Calculated properties

Calculations on CaHg2 [P6/mmm, #191] with r2SCAN meta-GGA yield a density of states within about 0.2 eV of the Fermi level of 0.440 states/eV per atom and a mean Fermi velocity of 6.389 10⁵ m/s.

Calculations on a (11-20)-oriented film of RhCo3Pt (ca. 8 Å thick) with HISS yield a density of states within about 0.2 eV of the Fermi level of 0.194 states/eV per atom, a spin polarisation near the Fermi level of 26.09 % and a largest spin moment on one atom of 2.343 μB.

Calculations on the (101) surface of Mn3B2 [P4/mbm, #127] (thickness t = 3.8 Å) with r2SCAN meta-GGA yield a density of states within about 0.2 eV of the Fermi level of 0.633 states/eV per atom, a spin polarisation near the Fermi level of 4.63 % and a largest spin moment on one atom of 3.516 μB.

Calculations on a (110) film of WIr3Co2 (about 8 Å thick (on the ordered crystal's own axes), with Ru for the outermost Co) with BEEF-vdW yield a density of states within about 0.2 eV of the Fermi level of 1.282 states/eV per atom, a spin polarisation near the Fermi level of -14.67 % and a largest spin moment on one atom of 1.051 μB.

Calculations on the (10-10) surface of Sc3Ga4Ge2 [P-62m, #189] (thickness t = 11.9 Å) with DFT-LDA yield a density of states within about 0.2 eV of the Fermi level of 0.569 states/eV per atom.

Calculations on Mo2CoB2 [Immm] with HSE06 hybrid DFT yield a density of states within about 0.2 eV of the Fermi level of 0.413 states/eV per atom.

Calculations on the (100) surface of Ti2Ag [I4/mmm, #139] (thickness t = 5.8 Å) with DFT-LDA yield a density of states within about 0.2 eV of the Fermi level of 1.650 states/eV per atom.

Calculations on Pd2TeSe6 [P-31m] with DFT-LDA yield a density of states within about 0.2 eV of the Fermi level of 0.455 states/eV per atom.

With r2SCAN meta-GGA, we obtain for the (100) surface of TiCu8 [I4/mmm] (7.7 Å film) a density of states within about 0.2 eV of the Fermi level of 0.578 states/eV per atom.

Calculations on the (100) surface of Ti4Co [I4/m, #87] (thickness t = 14.0 Å) with BLYP yield a density of states within about 0.2 eV of the Fermi level of 1.375 states/eV per atom.

With WC, we obtain for a (100) film of CaScSe2 (about 8 Å thick ({110} on the underlying cubic axes)) a density of states within about 0.2 eV of the Fermi level of 0.404 states/eV per atom.

With HSE06 hybrid DFT, we obtain for the (11-20) surface of VB3 [R-3m, #166] (thickness t = 5.8 Å) a density of states within about 0.2 eV of the Fermi level of 0.195 states/eV per atom.

Calculations on BaRh2B2 [I4/mmm, #139] with r2SCAN meta-GGA yield a density of states within about 0.2 eV of the Fermi level of 0.235 states/eV per atom.

With r²SCAN+SOC, we obtain for the (10-10) surface of HfTiSi [P-62m, #189] (thickness t = 18.0 Å) a density of states within about 0.2 eV of the Fermi level of 0.713 states/eV per atom.

With r²SCAN+SOC, we obtain for the (100) surface of SrMgPd2Ga [I-4m2] (8.4 Å film) (remark: doubtful) a density of states within about 0.2 eV of the Fermi level of 0.497 states/eV per atom.

With r2SCAN meta-GGA, we obtain for the (010) surface of FeGaGe [Fddd, #70] (thickness t = 8.5 Å) a density of states within about 0.2 eV of the Fermi level of 0.477 states/eV per atom, a spin polarisation near the Fermi level of -28.10 % and a largest spin moment on one atom of 2.511 μB.

Calculations on the (110) surface of TiFe2Rh [F-43m, #216] (thickness t = 8.3 Å) with WC (remark: doubtful) yield a density of states within about 0.2 eV of the Fermi level of 0.752 states/eV per atom, a spin polarisation near the Fermi level of -38.05 % and a largest spin moment on one atom of 2.851 μB.

With DFT-LDA, we obtain for TiCoGe2 [P4/nmm] a density of states within about 0.2 eV of the Fermi level of 0.634 states/eV per atom.

With r2SCAN meta-GGA, we obtain for Mg2Sc2Ir4B [I4/mmm, #139] a density of states within about 0.2 eV of the Fermi level of 0.246 states/eV per atom.

Calculations on an isolated sheet of MnGeSe4 [P2/m, #10] (1L) with r2SCAN meta-GGA yield a density of states within about 0.2 eV of the Fermi level of 0.174 states/eV per atom, a spin polarisation near the Fermi level of 0.56 % and a largest spin moment on one atom of 3.204 μB.

Calculations on the (010) surface of orthorhombic MnNiGe (thickness t = 3.6 Å) with N12 yield a density of states within about 0.2 eV of the Fermi level of 0.663 states/eV per atom, a spin polarisation near the Fermi level of -39.54 % and a largest spin moment on one atom of 3.630 μB.

Calculations on Co4PdAl5 [P4/mmm] with BEEF-vdW yield a density of states within about 0.2 eV of the Fermi level of 0.369 states/eV per atom.

Calculations on Fe3Co3Pt2Ni2 [P4mm, #99] with r2SCAN meta-GGA yield a density of states within about 0.2 eV of the Fermi level of 0.564 states/eV per atom, a spin polarisation near the Fermi level of -53.98 %, a shear modulus (Hill average) of 91.75 GPa, a Young's modulus (Hill average) of 240.9 GPa, an elastic constant C11 of 286.9 GPa and an elastic constant C12 of 172.4 GPa.

With WC, we obtain for the (110) surface of Y3AgZn2 [P4/mmm, #123] (thickness t = 7.5 Å) a density of states within about 0.2 eV of the Fermi level of 1.028 states/eV per atom.